Computed values

## the gas-phase dissociative ionization e⁻ + CF2BrCF2Br → CF2BrCF2⁺ + Br + 2 e⁻, parent molecule: 1,2-dibromotetrafluoroethane
PBE0-D3(BJ)//ωB97X-D3(BJ) results
thermochemical threshold Eth(0 K): 11.51 eV

## gas-phase dissociative ionization e⁻ + InEt2(hmds) → InEt(hmds)⁺ + C2H5 + 2 e⁻, hmds: bis(trimethylsilyl)amido
B2GP-PLYP-D3(BJ)//ωB97X-D3(BJ) results
remark: not checked against measurements
thermochemical threshold Eth(0 K): 8.00 eV

## gas-phase ion-pair formation e⁻ + Ta(NtBu)(NEt2)3 → Ta(NEt2)3⁺ + NtBu⁻ + e⁻
r2SCAN-D4//ωB97X-D3(BJ) results
remark: not checked against measurements
thermochemical threshold Eth(0 K): 10.32 eV

## process VOCl3(g) + e⁻ → VOCl2(g) + Cl⁺(g) + 2e⁻
B2GP-PLYP-D3(BJ)//ωB97X-D3(BJ) results
remark: not checked against measurements
thermochemical threshold Eth(0 K): 16.70 eV

## the gas-phase dissociative electron attachment e⁻ + Si(O)Me2 → SiMe2⁻ + O
CCSD(T)//ωB97X-D3(BJ) results
remark: not checked against measurements
thermochemical threshold Eth(0 K): 6.09 eV

## the gas-phase dissociative electron attachment e⁻ + CH2F2 → CH2F⁻ + F
PBE0-D3(BJ)//ωB97X-D3(BJ) results
remark: not checked against measurements
thermochemical threshold Eth(0 K): 4.96 eV

## gas-phase dissociative ionization e⁻ + SiEt3 → SiEt2⁺ + C2H5 + 2 e⁻
r2SCAN-D4//ωB97X-D3(BJ) results
remark: not checked against measurements
thermochemical threshold Eth(0 K): 9.80 eV

## the gas-phase dissociative electron attachment e⁻ + SiF3(NMe2) → SiF3 + NMe2⁻
CCSD(T)//ωB97X-D3(BJ) results
remark: not checked against measurements
thermochemical threshold Eth(0 K): 4.09 eV

## gas-phase dissociative electron attachment e⁻ + Nb(NtBu)(OH) → Nb(NtBu)⁻ + OH
r2SCAN-D4//ωB97X-D3(BJ) results
remark: not checked against measurements; a ground state's spin is unsure
thermochemical threshold Eth(0 K): 4.04 eV

## the gas-phase dissociative electron attachment e⁻ + CrOCl2 → CrCl2 + O⁻
r2SCAN-D4//ωB97X-D3(BJ) results
remark: not checked against measurements
thermochemical threshold Eth(0 K): 3.76 eV

## polar dissociation of an isolated TaH2Cl molecule to TaH2⁺ and Cl⁻ by electron impact
CCSD(T)//ωB97X-D3(BJ) results
remark: not checked against measurements
thermochemical threshold Eth(0 K): 9.08 eV

## the gas-phase dissociative electron attachment e⁻ + tBuCOOH → (CH3)3CCO2 + H⁻, parent molecule: pivalic acid
PBE0-D3(BJ)//ωB97X-D3(BJ) results
remark: not checked against measurements
thermochemical threshold Eth(0 K): 3.81 eV

## the gas-phase dissociative ionization e⁻ + dmap → (CH3)2NCH2CHCH3⁺ (rearranged) + O + 2 e⁻, parent molecule: 1-dimethylamino-2-propoxyl radical
ωB97M-V//ωB97X-D3(BJ) results
remark: not checked against measurements
thermochemical threshold Eth(0 K): 8.85 eV

## polar dissociation of an isolated IrO2(OH)2 molecule to IrO(OH)2⁺ and O⁻ by electron impact
CCSD(T)//ωB97X-D3(BJ) results
remark: not checked against measurements; some of this molecule's thresholds have a large triples correction
thermochemical threshold Eth(0 K): 11.00 eV

## gas-phase ion-pair formation e⁻ + ZnH(iPr) → ZnH⁻ + iPr⁺ + e⁻
r2SCAN-D4//ωB97X-D3(BJ) results
remark: not checked against measurements
thermochemical threshold Eth(0 K): 9.07 eV

## gas-phase dissociative ionization e⁻ + BCl(NMe3) → B(NMe3) + Cl⁺ + 2 e⁻
B2GP-PLYP-D3(BJ)//ωB97X-D3(BJ) results
remark: not checked against measurements
thermochemical threshold Eth(0 K): 17.67 eV

## gas-phase dissociative electron attachment e⁻ + CF3CH=CHCF3 → CF3CHCH⁻ + CF3, parent molecule: (E)-1,1,1,4,4,4-hexafluoro-2-butene
ωB97M-V//ωB97X-D3(BJ) results
remark: not checked against measurements
thermochemical threshold Eth(0 K): 3.05 eV

## gas-phase dissociative ionization e⁻ + SiMe(CF3) → SiMe⁺ + CF3 + 2 e⁻
B2GP-PLYP-D3(BJ)//ωB97X-D3(BJ) results
remark: not checked against measurements
thermochemical threshold Eth(0 K): 10.00 eV

## the gas-phase dissociative electron attachment e⁻ + C2H3F → C2H3⁻ + F, parent molecule: fluoroethylene
B2GP-PLYP-D3(BJ)//ωB97X-D3(BJ) results
remark: not checked against measurements
thermochemical threshold Eth(0 K): 4.65 eV

## gas-phase dissociative electron attachment e⁻ + SiMe2Br2 → SiMeBr2 + CH3⁻
ωB97M-V//ωB97X-D3(BJ) results
remark: not checked against measurements
thermochemical threshold Eth(0 K): 3.92 eV

## the gas-phase dissociative ionization e⁻ + V(OMe)4 → V(OMe)3⁺ + OCH3 + 2 e⁻
B2GP-PLYP-D3(BJ)//ωB97X-D3(BJ) results
remark: not checked against measurements
thermochemical threshold Eth(0 K): 9.94 eV

## the gas-phase dissociative ionization e⁻ + Si(nPr)Cl2 → SiCl2⁺ + nPr + 2 e⁻
r2SCAN-D4//ωB97X-D3(BJ) results
remark: not checked against measurements
thermochemical threshold Eth(0 K): 11.32 eV

## polar dissociation of an isolated ClNO molecule to NO⁺ and Cl⁻ by electron impact
PBE0-D3(BJ)//ωB97X-D3(BJ) results
remark: not checked against measurements
thermochemical threshold Eth(0 K): 7.72 eV

## gas-phase dissociative ionization e⁻ + Hf(OMe)4(AsH3) → Hf(OMe)4⁺ + AsH3 + 2 e⁻
B2GP-PLYP-D3(BJ)//ωB97X-D3(BJ) results
remark: not checked against measurements
thermochemical threshold Eth(0 K): 9.34 eV